First-principles data

the 1L-MoSe2–a-AlO1.29N0.14 interface was studied in dielectric-dependent PBE0 (remark: a learned potential made the glass; this method failed its lab check), where its calculated insulator bandgap Eg equals 6.480 eV.